First-principles data

At the PBEsol level, ReKBr6 (#148) (-3% biaxial strain in the (0001) plane) shows a net magnetic moment μ of 0.25 Bohr magnetons per atom.